Computed values

| Crystal | Symmetry | System | Theory | Remark | Result | lab value |
|---|---|---|---|---|---|---|
| Mg3Hg5S6Se2 | P3m1 | - | DFT-PBEsol | - | lowest zone-center optical phonon frequency (negative if imaginary) 14.61 cm-1 | - |
| Lu2AlSn3O6 | C2/m | in the unit cell of Lu2ScSn3O6 | hybrid DFT (HSE06) | - | average DOS within approximately ±0.4 eV of the Fermi level 0.113 states/eV per atom | - |
| ZnCd4In2S8 | I-4m2 | - | DFT-PBEsol | - | single-crystal elastic constant C33 64.06 GPa; single-crystal elastic constant C44 28.34 GPa; highest Γ-point phonon frequency of the simulation cell 321.5 cm-1; energy of mixing ΔE_mix (reference states: Zn5In2S8 and Cd5In2S8, both in space group I-4m2) 3.654 meV/atom; Poisson's ratio (Hill) 0.326; longitudinal sound speed in the polycrystalline material 3.961 km/s | - |
| MnZnCo2Se4 | P-42m | - | DFT (r2SCAN) | doubtful: the cells may be in different spin or electronic states, so their differences needn't come from the stated change | highest Γ-point phonon frequency of the simulation cell 254.7 cm-1; maximum local spin moment 4.308 μB; energy of mixing ΔE_mix (reference states: MnCo3Se4 and MnZn3Se4, both in space group P-43m) 89.82 meV/atom | - |
| ordered TiIn0.5Ga0.5 | P4/mmm | - | hybrid DFT (HSE06) | - | average DOS within approximately ±0.2 eV of the Fermi level 0.446 states/eV per atom; average Fermi velocity 4.764 10⁵ m/s | - |
| MgCd2HgTe4 | P-42m | - | DFT-PBEsol | - | E_form -0.43 eV atom⁻¹ | - |
| InAl6Sb3As4 | C2/m | at a pressure of 2 GPa | MACE-MPA-0 (machine-learned potential) | without LO-TO splitting | highest Γ-point phonon frequency 248 cm-1 | - |
| TaMnCoAl | F-43m | at a pressure of 4.5 GPa | PET-OMat-S+D3(BJ) (machine-learned potential) | - | average volume per atom 12.5 Å³ per atom | - |
| B2S3 | Cmc21 | -0.5% uniaxial strain parallel to [100] | hybrid DFT (HSE06) | - | calculated Eg 3.03 eV | unstrained B2S3 (phase not stated): band gap = 3.7 eV |
| Mg2AlGa3O8 | Cm | - | hybrid DFT (HSE06) | - | E_form -2.34 eV atom⁻¹ | - |
| WPtRu | P4/nmm | - | DFT-PBEsol | - | E_form -0.08 eV atom⁻¹ | - |
| LaPtAsF | P4/nmm | - | DFT (r2SCAN) | - | E_form -2.15 eV atom⁻¹ | - |